When C on O's site in β-Ga2O3 (C2/m) (threefold (two tetrahedral Ga neighbors) O site, charge -1, 1 unpaired electron) is calculated with HSE06, the C self-force constant along the softest principal axis is 5.6 eV/Å², the on-site IFC of C (intermediate axis) is 29.3 eV/Å² and the on-site IFC of C (stiffest axis) is 32.5 eV/Å².